| Crystal | Space group | Method | Magnetization M [μB/atom] |
|---|---|---|---|
| orthorhombic Ba2Mn3CdAs4 | C222, no. 21 | DFT (r2SCAN) | 0.50 |